Task: estimate the r²SCAN+rVV10 with HSE06 band edges result for a Ga-on-In antisite in chalcopyrite-ordered InGaAs$_2$ (under the most favorable growth conditions for the defect).
Answer: E$_{form}$ (E$_F$ at midgap) 0.09 eV